Computed values

Sc2PdCu (Fm-3m) | GGA-PBEsol | bulk modulus: 111 GPa
Ag5Al4 (I4/mmm) | PET-MAD-S 1.6 (machine-learned potential) | bulk modulus: 88 GPa
Cr5Fe (Cmmm) | MEAM (force field) | bulk modulus: 192 GPa
Ir8Li3ZnGe4 (I4/mmm), on the lattice of Co8Li3ZnGe4 | GGA-PBEsol | bulk modulus: 449 GPa
PbAg2CaSSe3 (#1) | MACE-MPA-0 (machine-learned potential) | bulk modulus: 35 GPa
NiAs-type PtSn (P63/mmc) | MACE-MPA-0 (machine-learned potential) | bulk modulus: 123 GPa
CuLi3Cl4 (#160) | PET-MAD-S 1.6+D3(BJ) (machine-learned potential) | bulk modulus: 33 GPa
Ga2ZnPt2 (#164) | DFT-LDA | bulk modulus: 167 GPa
BiCaBaF (#129) | PET-MAD-S 1.6 (machine-learned potential) | bulk modulus: 33 GPa
Pd2PtCo (#119) | GGA-PBEsol | bulk modulus: 227 GPa
Zn2Cd3Se2Te3 (#160) | Stillinger-Weber (force field) | bulk modulus: 51 GPa
FrKNaSb (P-3m1) | HSE | bulk modulus: 8 GPa